Computed values

| compound | symmetry | method | result |
|---|---|---|---|
| LiTl(NO₃)₂ | C2/c, monoclinic | r²SCAN | Tl 6s PDOS per atom integrated over occupied states 1.9; Tl 6s-band center vs. VBM (occupied states) -2.48 eV; Tl 6p PDOS per atom integrated over occupied states 0.5; Tl 6p-band center vs. VBM (occupied states) -4.26 eV; N 2p PDOS per atom integrated over occupied states 1.8; N 2p-band center vs. VBM (occupied states) -7.89 eV |
| AgGe2Te4 | P-42m | r2SCAN+rVV10 | ρ × λ (worst axis) 31.6 ×10⁻¹⁶ Ω m² |